Calculated properties

a collision-limit estimate on PBE0-D3(BJ) predicts that the gas-phase reaction BCl(OiPr)2 → BCl(OiPr) + OiPr (remark: not checked against measurements) has a log10 of the upper-bound first-order rate constant (s⁻¹) in the high-pressure limit at 200 °C of -39.4, a log10 of the upper-bound first-order rate constant (s⁻¹) in the high-pressure limit at 300 °C of -28.9 and a log10 of the upper-bound first-order rate constant (s⁻¹) in the high-pressure limit at 400 °C of -21.5.
HSE06 on r²SCAN+rVV10 geometries gives wurtzite GaN with 33.3% La on the cation sublattice ((0001) layer biaxially strained by -2%, one Ga32La16N48 quasirandom cell, no configurational averaging) (remark: this method missed its lab check) a computed E_gap (counting any defect levels) of 2.4 eV.
PBE0-D3(BJ) on r²SCAN+rVV10 geometries gives the reaction Si-O + HBr → Si-Br + H-O of one molecule with one Si-O bond in organosilicate glass (SiCOH) with one methyl group to each Si (modelled as Si22C22O33H66) (mean over 3 typical bonds) (remark: the same calculation in r2SCAN+rVV10 missed its lab check on reaction energies; the glass is a bond-switching model) a reaction energy ΔE referenced to the isolated molecule and the bare glass, negative if favorable of 0.42 eV.
r2SCAN gives an In atom (bonded to 6 O at 2.10 to 2.43 Å) (the lower in coupling of 2 such) in InGaZnO4 in the amorphous state (non-defective cell, melt-quench realization 6) (remark: such values missed their lab check, which had only other elements; a learned potential made the glass) an indium-115 quadrupolar coupling C_Q of -167 MHz and a ηQ of 0.79.
ωB97M-V//r²SCAN+rVV10 gives the reaction H* + H* → H2(g) (recombinative desorption) at neighbouring atoms of two dimers in one row (Si-H and Si-H) on H-covered Si(001)-2×1, strained by −3.0% in its plane (2.22 nm² cell) (remark: r2SCAN+rVV10 missed its lab check on barriers) a forward activation energy of 2.81 eV, a barrier for the back reaction of the adsorbed products of 0.10 eV and an effective energy barrier including the desorption step (largest climb from any state to any later state) of 2.81 eV.
scalar-relativistic r²SCAN gives a pair of neutral I and Bi atoms in vacuum (lowest-energy electronic state found) a relative energy E_rel of the second-lowest vs. the lowest electronic configuration found at 1.3 Å of 1 eV.
HSE06 ΔSCF on r²SCAN geometries gives a carbon vacancy (V_C) in 4H-silicon carbide (4H polytype, charge -2, on the C site with 4 Si at 1.89 Å, atom: Si with 3 C at 1.90 to 1.97 Å and 1 Si at 2.46 Å, 1.9 Å from the defect) (remark: such values missed their lab check; the frozen core may make Si's shifts 10 to 20% too large) a Si 2p BE shift referenced to the same crystallographic site in the pristine host of -1.72 eV and a Si 2p core-level shift with respect to the site-averaged pristine bulk value of -1.70 eV.
HSE06 on r²SCAN geometries predicts that cadmium interstitial in methylated silica glass (SiCOH) with two methyls per three silicon atoms (total charge +2, EF halfway between the band edges, sample mean over cells with the metal at each cell's lowest-energy site) (remark: not checked against measurements; the glass is a bond-switching model) has an incorporation energy relative to an isolated Cd atom of 2.34 eV.
r²SCAN+rVV10 predicts that the etch step (*O)SiF3 + MeOH(g) → *OH + SiF3(OCH3)(g) (MeOH breaking the last Si-O back bond; once the site has reacted with 1 HF) on OH-terminated α-quartz SiO2(0001) (geminal silanols, 9.7 OH/nm²) (supercell cross-section 1.44 nm²) has a new O-H bond length in the product of 0.97 angstrom.
PBE0-D3(BJ) on r²SCAN+rVV10 geometries gives one HF molecule in hybrid organosilica glass (SiCOH) with CH2 substituted for one in four bridging oxygens (simulation cell Si32C16O48H32) (min.-energy site, 1 cell, d(center–nearest atom) = 2.26 Å in pristine glass, min. contact d(H···O) = 1.65 Å) (remark: not checked against measurements; the glass is a bond-switching model) an energy of solution from the gas phase (negative if energetically favourable) of -0.54 eV.
r²SCAN+rVV10 predicts that iPrCpH adsorbed on hydroxylated α-Al2O3(0001), with 15.3 bridging OH per nm² (coverage 0.73 × 10¹⁴ cm⁻², molecular state) has a d_min(C_ads···H_surf), nonbonded of 2.28 angstrom.
r2SCAN gives CsTe2O6 (#227) (crystal structure from r2SCAN) (remark: its Fermi surface is small, so slight doping could change this greatly) a G/A (ballistic) across (001) of 0.0448 ×10¹⁵ S/m², a G/A (ballistic) across (110) of 0.0492 ×10¹⁵ S/m² and a G/A (ballistic) across (111) of 0.0509 ×10¹⁵ S/m².